{"compound": "SnP3", "space_group": "#166", "method": "PBEsol", "elastic stiffness coefficient c33 [GPa]": 50.47, "elastic stiffness coefficient c44 [GPa]": 31.38, "Poisson's ratio (Hill)": 0.267, "longitudinal acoustic velocity (polycrystalline average) [km s⁻¹]": 4.532, "transverse acoustic velocity vT in polycrystalline form [km s⁻¹]": 2.554, "Debye temperature from elastic constants [K]": 310.2}
{"compound": "TiSiC2", "space_group": "#156", "method": "PBEsol", "elastic stiffness coefficient c33 [GPa]": 187.5, "elastic stiffness coefficient c44 [GPa]": 71.89, "Poisson's ratio (Hill)": 0.311, "longitudinal acoustic velocity (polycrystalline average) [km s⁻¹]": 8.849, "transverse acoustic velocity vT in polycrystalline form [km s⁻¹]": 4.636, "Debye temperature from elastic constants [K]": 684.5}